{"formula": "rocksalt cesium iodide", "case": "neutral Cs vacancy (V_{Cs}), 32-atom cell, Cs-rich", "xc": "PBE", "remark": "doubtful: it includes the strain energy of another functional's geometry", "formation energy [eV]": 4.32}
{"formula": "WSeTe", "sg": "P3m1", "case": "neutral Te-on-Se antisite (site 3 of 4), 36-atom cell, from the pure elements", "xc": "PET-MAD-S 1.6 (machine-learned potential)", "remark": "doubtful: it includes the strain energy of another functional's geometry", "formation energy [eV]": 0.84}
{"formula": "2H-tungsten disulphide", "case": "neutral W vacancy (V_{W}), 24-atom cell, W-rich", "xc": "r2SCAN+D3(BJ)", "formation energy [eV]": 6.62}
{"formula": "orthorhombic cadmium diphosphide", "case": "neutral P vacancy (V_{P}) (site 1 of 2), 24-atom cell, Cd-rich", "xc": "PBEsol+D3(BJ)", "formation energy [eV]": 2.30}
{"formula": "selenium (Se)", "sg": "P3121", "case": "neutral interstitial H atom (H_{i}), under -1% of biaxial strain in the (0001) plane, 27-atom cell, from the pure elements", "xc": "PBEsol", "remark": "doubtful", "formation energy [eV]": 0.70}
{"formula": "C16 Zr2Fe", "case": "neutral Fe vacancy (V_{Fe}), 24-atom cell, Fe-rich", "xc": "r2SCAN", "formation energy [eV]": 1.17}
{"formula": "Ge2SiC", "sg": "P-4m2", "case": "neutral Ge vacancy (V_{Ge}), 32-atom cell, from the pure elements", "xc": "TPSS", "remark": "doubtful: it includes the strain energy of another functional's geometry", "formation energy [eV]": 1.31}
{"formula": "K2PdC2", "sg": "P-3m1", "case": "neutral C vacancy (V_{C}), 30-atom cell, from the pure elements", "xc": "PET-OMat-S (machine-learned potential)", "formation energy [eV]": 4.11}
{"formula": "Ga2SbAs", "sg": "P-4m2", "case": "neutral Ga vacancy (next to 2 As and 2 Sb), 24-atom cell, from the pure elements", "xc": "LDA", "formation energy [eV]": 2.37}
{"formula": "ordered Hf0.5Ti0.5SSe", "sg": "P2/m", "case": "neutral Ti vacancy (V_{Ti}), 24-atom cell, from the pure elements", "xc": "LDA", "remark": "doubtful: it includes the strain energy of another functional's geometry", "formation energy [eV]": 6.62}
{"formula": "ordered W0.5Mo0.5S0.75Se1.25", "sg": "P3m1", "case": "neutral antisite Se on the W sublattice (Se_{W}) (next to 3 S and 3 Se), 36-atom cell, from the pure elements", "xc": "SevenNet-l3i5+D3(BJ) (machine-learned potential)", "formation energy [eV]": 4.32}
{"formula": "BaAl4", "sg": "I4/mmm", "case": "neutral Ba vacancy, 45-atom cell, Al-rich", "xc": "PBE+D3(BJ)", "remark": "doubtful: it includes the strain energy of another functional's geometry", "formation energy [eV]": 2.46}
{"formula": "ordered InP0.5As0.5", "sg": "R3m", "case": "neutral In vacancy (V_{In}) (next to 1 As and 3 P), 28-atom cell, from the pure elements", "xc": "PBE+D3(BJ)", "remark": "doubtful: it includes the strain energy of another functional's geometry", "formation energy [eV]": 4.23}
{"formula": "Ga2NAs", "sg": "P-4m2", "case": "neutral N interstitial, 32-atom cell, from the pure elements", "xc": "LDA", "remark": "doubtful: it includes the strain energy of another functional's geometry", "formation energy [eV]": 0.25}
{"formula": "CoCu2Al3", "sg": "P4/mmm", "case": "neutral antisite Co on the Al sublattice (Co_{Al}) (next to 6 Al and 8 Cu), 24-atom cell, from the pure elements", "xc": "PBEsol", "formation energy [eV]": 0.30}
{"formula": "LaGa2", "sg": "Cmmm", "case": "neutral La vacancy (V_{La}), under -2.4% of biaxial strain in the (11-20) plane, 24-atom cell, Ga-rich", "xc": "PBEsol", "formation energy [eV]": 1.99}
{"formula": "MoSi2-type FeAl2", "sg": "I4/mmm", "case": "neutral C interstitial, 27-atom cell, from the pure elements", "xc": "SevenNet-l3i5+D3(BJ) (machine-learned potential)", "formation energy [eV]": 1.93}
{"formula": "ordered Mg0.2Hg0.2Zn0.6S", "sg": "Cm", "case": "neutral antisite Hg on the Zn sublattice (Hg_{Zn}) (site 3 of 3), 30-atom cell, from the pure elements", "xc": "PET-OMat-S (machine-learned potential)", "formation energy [eV]": 1.39}
{"formula": "WMoS3Te", "sg": "P3m1", "case": "neutral Te vacancy, 24-atom cell, from the pure elements", "xc": "LDA", "remark": "doubtful: it includes the strain energy of another functional's geometry", "formation energy [eV]": 1.78}
{"formula": "InGaO3 II", "case": "neutral In vacancy (V_{In}), 30-atom cell, from the pure elements", "xc": "PBE+D3(BJ)", "remark": "doubtful: it includes the strain energy of another functional's geometry", "formation energy [eV]": 9.34}
{"formula": "AgCuAs2S2", "sg": "Pmn21", "case": "neutral antisite Cu on the Ag sublattice (Cu_{Ag}), 24-atom cell, from the pure elements", "xc": "PBE+D3", "remark": "doubtful: it includes the strain energy of another functional's geometry", "formation energy [eV]": -0.21}
{"formula": "BiSbTe3", "case": "neutral antisite Te on the Bi sublattice (Te_{Bi}) in a sheet, 35-atom cell, from the pure elements", "xc": "r2SCAN+D3(BJ)", "remark": "doubtful: it includes the strain energy of another functional's geometry", "formation energy [eV]": 1.56}
{"formula": "SnSc2Te4", "sg": "R-3m", "case": "neutral antisite Sc on the Sn sublattice (Sc_{Sn}), 28-atom cell, from the pure elements", "xc": "LDA", "remark": "doubtful: it includes the strain energy of another functional's geometry", "formation energy [eV]": -1.61}
{"formula": "TiTa3Al2C2", "sg": "P3m1", "case": "neutral Ta vacancy (site 2 of 3), 32-atom cell, from the pure elements", "xc": "SevenNet-0 (machine-learned potential)", "formation energy [eV]": 3.54}
{"formula": "CuZnSe2", "sg": "R3m", "case": "neutral Se vacancy (V_{Se}) (next to 3 Cu and 1 Zn), 28-atom cell, from the pure elements", "xc": "PBEsol", "formation energy [eV]": 1.51}
{"formula": "ordered Hf0.75Zr0.25S2", "sg": "P-3m1", "case": "neutral S vacancy (V_{S}) (site 2 of 4), 36-atom cell, from the pure elements", "xc": "r2SCAN", "remark": "doubtful: it includes the strain energy of another functional's geometry", "formation energy [eV]": 3.65}
{"formula": "Hf3Nb2Ga3", "sg": "P63/mcm", "case": "neutral Nb-on-Ga antisite, 32-atom cell, from the pure elements", "xc": "LDA", "formation energy [eV]": 1.97}
{"formula": "Mo2S3Se", "sg": "P-3m1", "case": "neutral Se-on-S antisite (site 2 of 3), 36-atom cell, from the pure elements", "xc": "PBE+D3(BJ)", "formation energy [eV]": 0.49}
{"formula": "ordered HfTa1.5Nb1.5C4", "sg": "P1", "case": "neutral C vacancy (V_{C}) (site 5 of 8), 32-atom cell, from the pure elements", "xc": "r2SCAN", "formation energy [eV]": 1.22}
{"formula": "ordered Hf0.25Zr0.75O2", "sg": "P-42m", "case": "neutral interstitial Cu atom (Cu_{i}), 24-atom cell, from the pure elements", "xc": "LDA", "remark": "doubtful: it includes the strain energy of another functional's geometry", "formation energy [eV]": 5.11}
{"formula": "Pt", "sg": "Fm-3m", "case": "neutral N interstitial, 27-atom cell, from the pure elements", "xc": "PBEsol", "formation energy [eV]": 2.29}
{"formula": "YSc2InN4", "sg": "I-4m2", "case": "neutral Sc vacancy (V_{Sc}) (site 2 of 2), 32-atom cell, from the pure elements", "xc": "PBE", "formation energy [eV]": 8.61}